Simulation summary

amorphous SiO2 with 4.1 OH groups/nm², C atom (in a molecule with no bond to the surface; bonded to H, 2 C and Hf; one of 5 alike) of intact adsorbed HfCp(NMe2)3, surface concentration Γ = 0.69 nm⁻²
functional: PBEsol ΔSCF on r2SCAN+rVV10 geometries
remark: its lab check passed, but had no case like this; one small patch, and a learned potential made the glass; the surface is metastable, as it has a lower form; at best metastable, as a reacted form is lower
carbon 1s ionisation energy referred to the adsorbate-free surface's vacuum level after calibration against a single measured line: 290.60 eV

Si(111) covered by 1 ML H (one per top Si atom), etch step Cl2(g) → Cl (on a further Si) + Cl (on a further Si), with the surface's Si-Si and Si-Si parted (the first reaction of Cl2 near the Si-Si back bond of (*Si)SiCl3; once the site has reacted with 2 HCl), periodic surface cell, 1.15 nm² in area
functional: RPBE//r2SCAN+rVV10
remark: not checked against measurements
adsorption energy of the unreacted molecule (negative = exothermic): 0.15 eV
product energy with respect to the separated reactants: -0.02 eV

interstitial O in amorphous In-Ga-Zn-O with an In:Ga:Zn atomic ratio of 3:1:1, peroxo site (q = 0 geometry), O(1)–In 2.19/2.25 Å, O(2)–Zn 2.05 Å, O(2)–In 2.23 Å
functional: HISS
remark: a learned potential made the glass; not checked against measurements, and a related check on crystals missed; a single hole may be bound too weakly; one site in one model; includes a lasting rearrangement of the glass
correlation energy U including structural relaxation: -0.88 eV

N at the Σ11 (113)[1-10] symmetric tilt grain boundary in fcc Ir, one solute atom per 0.86 nm²
functional: r2SCAN
remark: only its sign was checked against measurements
effect of solute on work of separation, per solute atom, Rice-Wang (positive = cohesion-enhancing, negative = embrittling), without solute rearrangement to other surface sites: -2.88 eV
Δ(2γ_int), solute left at its as-cleaved site: -0.54 J/m²

a-InGaZnO4 (low density, 5.24 g/cc), H atom (of a hydroxyl; nearest O at 0.964 and 2.40 Å; its O has In at 2.11 Å (which has 4 O), In at 2.13 Å (5 O)) at an O vacancy holding two H (charge +2; as one H on metal and a hydroxyl; the missing O was bonded to 2 In and 2 Zn; nearest metals In at 2.0 Å, In at 2.2 Å, Zn at 2.2 Å, Zn at 2.3 Å and Ga at 3.4 Å)
functional: LAK on r2SCAN geometries
remark: such values missed their lab check, which had only other elements; a learned potential made the glass
²H quadrupole coupling constant C_Q: 0.312 MHz
quadrupolar asymmetry: 0.02

reaction CuCl(C2H4)(g) + e⁻ → CuCl⁺(g) + C2H4(g) + 2e⁻
functional: r2SCAN-D4//ωB97X-D3(BJ)
remark: not checked against measurements
minimum energy thermochemically required for the reaction at 0 K: 11.87 eV

InTi2C in P6_3/mmc, structure optimized with r2SCAN
functional: r2SCAN + Boltzmann transport with a constant mean free path
remark: not checked against measurements
orbital magnetoresistance with the field perpendicular to the current (three-axis average, field × mean free path = 100 T nm): 0.90 %
orbital magnetoresistance with the field perpendicular to the current (three-axis average, field × mean free path = 1000 T nm): 38 %
orbital LMR at B × MFP = 100 T nm (mean of three axes): 0.12 %
orbital LMR at B × MFP = 1000 T nm (mean of three axes): 2.2 %

IrGa2 in Cmcm, r2SCAN structure, axes a < c < b
functional: PBEsol
ballistic conductance per unit area across the (001) plane: 0.200 ×10¹⁵ S/m²
ballistic conductance per unit area across the (100) plane: 0.587 ×10¹⁵ S/m²
ballistic conductance per unit area across the (010) plane: 0.189 ×10¹⁵ S/m²
ballistic conductance per unit area across the (110) plane: 0.564 ×10¹⁵ S/m²
ballistic conductance per unit area across the (101) plane: 0.556 ×10¹⁵ S/m²
ballistic conductance per unit area across the (011) plane: 0.190 ×10¹⁵ S/m²